{"compound": "AuPd8La3", "space_group": "R3m", "method": "r2SCAN", "worst-axis ρ0λ [×10⁻¹⁶ Ω m²]": 54.9}